Calculations on an N atom (in C4H13N2Si; bonded to 2 C and Si; one of 2 alike) of the adsorbed product of the step N-H* + SiH(NMe2)3 → N-SiH(NMe2)2* + HNMe2 on β-Si$_3$N$_4$(0001) surface with 6.0 NH$_2$ and 6.0 NH groups per nm² (surface coverage 0.67 nm⁻²) with r2SCAN on r2SCAN+rVV10 geometries (remark: the product may have lower forms) yield a Bader charge of N (ground state) of -1.55 e, a Bader charge of N (with the core hole, counting its charge) of -1.32 e, an adsorbate's gain of Bader electrons with the core hole (which overstates the charge transfer) of 0.11 and a range of the initial-state N 1s shifts over the like atoms (highest less lowest) of 0.19 eV.